Q: What does r2SCAN ΔSCF on r2SCAN+rVV10 geometries give for a C atom (bonded to 3 H and Si; one of 3 alike) of intact adsorbed SiHMe3 on bare TiO₂ anatase (101) surface (coverage 0.86 per nm²) (remark: its lab check passed, but had no case like this)?
A: The C 1s BE (vs. E_vac of the adsorbate-free surface, one-point calibration to experiment) is 289.66 eV.

Q: What does RPBE ΔSCF on r2SCAN+rVV10 geometries give for a C atom (in C10H9Co2O4; bonded to C, and to 3 Ir of the surface) of reacted dicobalt hexacarbonyl tert-butylacetylene (split into C10H9Co2O4 (on Ir), 2 × CO (on Ir) and H (on Ir)) on clean Ir(111) (coverage 0.63 per nm²) (remark: its lab check passed, but had no case like this; other products may be lower)?
A: The C 1s core-level binding energy (CLBE, Fermi-level reference, aligned to one measured peak) is 284.18 eV.

Q: What does r2SCAN ΔSCF on r2SCAN+rVV10 geometries give for a C atom (bonded to 3 H and C) of intact adsorbed HexSH on amorphous Al2O3 with 7.2 OH per nm² (coverage 0.45 per nm²) (remark: its lab check passed, but had no case like this; one small patch, and a learned potential made the glass; the surface is metastable, as it has a lower form)?
A: The C 1s BE (vs. E_vac of the adsorbate-free surface, one-point calibration to experiment) is 289.41 eV.

Q: What does r2SCAN ΔSCF on r2SCAN+rVV10 geometries give for a C atom (bonded to 2 O and C) of intact adsorbed EtCOOH on surface-hydroxylated m-ZrO₂(1̄11) (4.5 OH_br/nm²) (coverage 0.75 per nm²) (remark: its lab check passed, but had no case like this; at best metastable, as a reacted form is lower; a bond of the surface opens; less sure, as electrons probably drifted into a level that the hole pulls down)?
A: The C 1s BE (vs. E_vac of the adsorbate-free surface, one-point calibration to experiment) is 293.58 eV.

Q: What does r2SCAN ΔSCF on r2SCAN+rVV10 geometries give for a C atom (bonded to 2 H, C and Zn; one of 2 alike) of intact adsorbed ZnEt2 on hydroxylated MgO(111), with 13.1 bridging OH per nm² (coverage 1.09 per nm²) (remark: its lab check passed, but had no case like this)?
A: The C 1s BE (vs. E_vac of the adsorbate-free surface, one-point calibration to experiment) is 286.75 eV.

Q: What does PBEsol ΔSCF on r2SCAN+rVV10 geometries give for a C atom (in C6H15O3Si; bonded to 3 H and C; one of 3 alike) of reacted Si(OEt)4 (split into C6H15FO3Si (with F from the slab, with no bond to the surface) and C2H5O (on Si)) on Si(100)-(2×1), with one F on each dimer atom (coverage 0.85 per nm²) (remark: its lab check passed, but had no case like this; other products may be lower)?
A: The C 1s BE (vs. E_vac of the adsorbate-free surface, one-point calibration to experiment) is 290.23 eV.

Q: What does r2SCAN ΔSCF on r2SCAN+rVV10 geometries give for a C atom (bonded to H, O and 2 C; one of 4 alike) of intact adsorbed Ti(OiPr)4 on clean Ru(0001) (coverage 0.63 per nm²) (remark: its lab check passed, but had no case like this)?
A: The C 1s core-level binding energy (CLBE, Fermi-level reference, aligned to one measured peak) is 286.18 eV.

Q: What does PBEsol ΔSCF on r2SCAN+rVV10 geometries give for a C atom (bonded to N and 2 C; one of 2 alike) of intact adsorbed benzotriazole on clean m-HfO₂(1̄11) (coverage 0.76 per nm²) (remark: its lab check passed, but had no case like this; at best metastable, as a reacted form is lower)?
A: The C 1s BE (vs. E_vac of the adsorbate-free surface, one-point calibration to experiment) is 291.98 eV.